Computed values

sulvanite NbCu3Se4 (No. 215) by hybrid DFT (HSE06) → electronic permittivity 5.90, lowest optical vibration at Γ 73 cm⁻¹, highest vibration at Γ, with the longitudinal shift 328 cm⁻¹, polar coupling factor 1/ε∞ − 1/ε0 0.0078
TaC (No. 194) by DFT (PBEsol) → logarithmic mean energy of the phonons that couple 29.4 meV, product of λ and the phonons' mean square energy 649 meV²
CuSr (No. 63) by DFT (r2SCAN) → volume 28.3 Å³ per atom
MoSeS (P-6m2) by r²SCAN+D4 → formation energy -0.86 eV per atom
HfLi2I6 (No. 148) by r²SCAN+rVV10 → volume 33.8 Å³ per atom
Pb2GeS4 (C2/c) by mBJ → calculated excess of the least direct gap over the band gap in mBJ 0.16 eV
CoLi3F5 (No. 143) by hybrid DFT (HSE06) → largest atomic moment 2.65 μB, magnetisation 0.14 T
La2CeO4Cl2 (I4/mmm) by DFT (r2SCAN) → density 5.84 g/cm³, cohesive energy 6.42 eV/atom
TiRb2O3 (No. 107) by DFT (r2SCAN) → density 4.11 g/cm³, energy above competing phases 181 meV/atom, cohesive energy 4.89 eV/atom
K2TiO6H6 (No. 148) by DFT (r2SCAN) → density 2.57 g/cm³, energy above competing phases 6 meV/atom, cohesive energy 4.21 eV/atom
spinel-type Al2HgSe4 by hybrid DFT (HSE06) → formation energy -0.79 eV per atom
CdYCsSe3 (No. 63) by r²SCAN+rVV10 (remark: without LO-TO splitting) → highest zone-center phonon frequency 219 cm⁻¹
RhYSi3 (No. 107) by isotropic Eliashberg theory in r²SCAN → superconducting temperature by isotropic Eliashberg theory in r2SCAN 1.4 K
tetradymite-type Bi2Te2Se by rVV10 → volume 34.5 Å³ per atom
ScLiTe2 (No. 141) by HSE06, on the structure from r²SCAN → electronic permittivity in HSE06 9.08
Ca3La2YO3(BO3)3 (P1) by DD-r²SCANH with spin-orbit coupling → calculated band gap 7.09 eV
MgAuBi (F-43m) by phonons alone in r²SCAN, at 300 K → mean free path of electrons at 300 K in r2SCAN 17.1 nm
In2CdTe3 (No. 156) by r²SCAN with spin-orbit coupling → Rashba coefficient of the valence edge in r2SCAN 0.17 eV Å, valley splitting of the valence edge in r2SCAN 0.000 meV
Rh3HoO6 (No. 12) by DFT (r2SCAN) (remark: 4f moments left out) → net magnetic moment 0.00 μB per atom
Au3Rb3P2 (No. 166) by r²SCAN+rVV10 → density 6.67 g/cm³, energy above competing phases -51 meV/atom, cohesive energy 3.18 eV/atom
BeC2N3Te (No. 12) by r²SCAN+rVV10 → volume 15.2 Å³ per atom
clinopyroxene ZnSiO3 (C2/c) by r²SCAN+rVV10 (remark: without LO-TO splitting) → highest zone-center phonon frequency 1059 cm⁻¹
MgZr2CF4 (R-3m) by r²SCAN+rVV10 → net magnetic moment 0.00 μB per atom
LiReO4 (P2/c) by r²SCAN+rVV10 → highest vibration at Γ, without the longitudinal shift 986 cm⁻¹, strongest Raman line between 700 and 1400 cm⁻¹ 986 cm⁻¹, scattering efficiency of the strongest Raman line between 700 and 1400 cm⁻¹ 754.0 10⁻⁹ per cm and steradian, scattering efficiency of all the Raman lines between 700 and 1400 cm⁻¹, longitudinal ones aside 1335.6 10⁻⁹ per cm and steradian, share of the strongest Raman line between 700 and 1400 cm⁻¹ in the spectrum's area 24 %